Simulation summary

r²SCAN run on Sc₄Ru₃Si (space group P4/mmm, No. 123) finished: reflectance (450 nm) = 44 %, reflectance (550 nm) = 46 %, reflectance (633 nm) = 51 %, reflectance (650 nm) = 52 %
r²SCAN run on ZrAu₂Zn₈ (space group Immm, No. 71) finished: reflectance (450 nm) = 62 %, reflectance (550 nm) = 62 %, reflectance (633 nm) = 61 %, reflectance (650 nm) = 61 %
r²SCAN run on Sc₃Pt₄In (space group Pmma, No. 51) finished: reflectance (450 nm) = 27 %, reflectance (550 nm) = 44 %, reflectance (633 nm) = 66 %, reflectance (650 nm) = 69 %
r²SCAN run on Ba₂Cu₃Ge₅ (space group Ibam, No. 72) finished: reflectance (450 nm) = 50 %, reflectance (550 nm) = 51 %, reflectance (633 nm) = 53 %, reflectance (650 nm) = 53 %
r²SCAN run on Bi₆O₈F (space group R-3, No. 148) finished: reflectance (450 nm) = 15 %, reflectance (550 nm) = 15 %, reflectance (633 nm) = 11 %, reflectance (650 nm) = 10 %
r²SCAN run on Ti₄MnBe₃ (space group P4/mmm, No. 123) finished: reflectance (450 nm) = 56 %, reflectance (550 nm) = 56 %, reflectance (633 nm) = 54 %, reflectance (650 nm) = 54 %
r²SCAN run on La₆Pd₅Ag (space group Immm, No. 71) finished: reflectance (450 nm) = 49 %, reflectance (550 nm) = 53 %, reflectance (633 nm) = 47 %, reflectance (650 nm) = 46 %
r²SCAN run on ZrPt3 (space group P63/mmc) finished: reflectance (450 nm) = 56 %, reflectance (550 nm) = 57 %, reflectance (633 nm) = 58 %, reflectance (650 nm) = 57 %
r²SCAN run on Ba₂Rh₃PtSn₄ (space group P-4m2, No. 115) finished: reflectance (450 nm) = 42 %, reflectance (550 nm) = 52 %, reflectance (633 nm) = 56 %, reflectance (650 nm) = 57 %
r²SCAN run on Zr₂Rh₂Ga (space group Immm, No. 71) finished: reflectance (450 nm) = 46 %, reflectance (550 nm) = 45 %, reflectance (633 nm) = 54 %, reflectance (650 nm) = 56 %
r²SCAN run on Y₄PtAu₃ (space group Pmm2, No. 25) finished: reflectance (450 nm) = 42 %, reflectance (550 nm) = 54 %, reflectance (633 nm) = 61 %, reflectance (650 nm) = 62 %
r²SCAN run on Sc₃PtAg₂ (space group P4/mmm, No. 123) finished: reflectance (450 nm) = 29 %, reflectance (550 nm) = 37 %, reflectance (633 nm) = 52 %, reflectance (650 nm) = 53 %
r²SCAN run on ScPt2B (space group P6222) finished: reflectance (450 nm) = 43 %, reflectance (550 nm) = 49 %, reflectance (633 nm) = 53 %, reflectance (650 nm) = 52 %
r²SCAN run on MgPt₂Zn₂Ga₂ (space group R-3m, No. 166) finished: reflectance (450 nm) = 44 %, reflectance (550 nm) = 61 %, reflectance (633 nm) = 78 %, reflectance (650 nm) = 79 %
r²SCAN run on LiSc₃Ru₂ (space group P4/mmm, No. 123) finished: reflectance (450 nm) = 43 %, reflectance (550 nm) = 45 %, reflectance (633 nm) = 51 %, reflectance (650 nm) = 51 %
r²SCAN run on Sr₂Rh₂As (space group C2/c, No. 15) finished: reflectance (450 nm) = 43 %, reflectance (550 nm) = 50 %, reflectance (633 nm) = 54 %, reflectance (650 nm) = 54 %
r²SCAN run on Hf₂AlGe (space group P2₁/m, No. 11) finished: reflectance (450 nm) = 46 %, reflectance (550 nm) = 48 %, reflectance (633 nm) = 47 %, reflectance (650 nm) = 47 %
r²SCAN run on Mg₂FeRh₃ (space group P4/mmm, No. 123) finished: reflectance (450 nm) = 57 %, reflectance (550 nm) = 56 %, reflectance (633 nm) = 57 %, reflectance (650 nm) = 58 %
r²SCAN run on La₅RuIr₂ (space group Cm, No. 8) finished: reflectance (450 nm) = 49 %, reflectance (550 nm) = 52 %, reflectance (633 nm) = 53 %, reflectance (650 nm) = 53 %
r²SCAN run on Ni₃Zn₂In (space group P4/mmm, No. 123) finished: reflectance (450 nm) = 32 %, reflectance (550 nm) = 48 %, reflectance (633 nm) = 59 %, reflectance (650 nm) = 60 %
r²SCAN run on TiNbSnC (space group P-3m1) finished: reflectance (450 nm) = 45 %, reflectance (550 nm) = 44 %, reflectance (633 nm) = 47 %, reflectance (650 nm) = 48 %
r²SCAN run on Sc₄Rh₂Ir (space group R-3m, No. 166) finished: reflectance (450 nm) = 40 %, reflectance (550 nm) = 48 %, reflectance (633 nm) = 59 %, reflectance (650 nm) = 60 %
r²SCAN run on HfAuZn₂ (space group Cmcm, No. 63) finished: reflectance (450 nm) = 53 %, reflectance (550 nm) = 55 %, reflectance (633 nm) = 54 %, reflectance (650 nm) = 54 %
r²SCAN run on LaCoNiGe₂ (space group I-4m2, No. 119) finished: reflectance (450 nm) = 40 %, reflectance (550 nm) = 41 %, reflectance (633 nm) = 44 %, reflectance (650 nm) = 45 %